{"formula": "germanium disulphide", "sg": "P42/nmc, no. 137", "xc": "MS2", "theoretical smallest valence-to-conduction band gap at the same k-point [eV]": 1.780}
{"formula": "Co7Cu", "sg": "C2/m", "case": "-1% uniaxial strain along [001]", "xc": "DFT (PBEsol)", "net spin moment [μ_B/atom]": 1.42}
{"formula": "CoFeB2", "sg": "P21/m, no. 11", "xc": "DFT (PBEsol)", "distance from cobalt to the closest atom in its first coordination shell [Å]": 2.093, "largest Co–ligand distance in the first coordination shell [Å]": 2.115}
{"formula": "CoMnSi2O6", "sg": "C2/c, no. 15", "xc": "r2SCAN meta-GGA", "net spin moment [μ_B/atom]": 0.00}
{"formula": "antimonic oxide", "sg": "P21/c, no. 14", "case": "ε_biax = +1.6% in the (100) plane", "measured": "Sb2O5 (phase not stated): band gap 3.0 eV (anodic passive film on the metal)", "xc": "HSE06 hybrid DFT", "theoretical energy band gap [eV]": 1.73}
{"formula": "BaBF4I", "sg": "F-43m, no. 216", "xc": "DFT (PBE)", "volumetric mass density [g/cm3]": 4.193, "mean nearest-neighbor separation [Å]": 1.995, "a-axis lattice constant [Å]": 8.223, "Ba-site bond length averaged over the 16 nearest neighbours [Å]": 3.507}
{"formula": "europium disilicide", "sg": "P4132, no. 213", "xc": "WC", "density of states within about 0.4 eV of the Fermi energy [states/eV per atom]": 1.506, "spin polarisation near the Fermi level [%]": 87.92, "maximum spin magnetic moment on a single atom [μB]": 6.725}
{"formula": "Sn2Cu3Co3", "sg": "R-3m, no. 166", "xc": "DFT (PBE)", "ΔEf [eV per atom]": 0.12}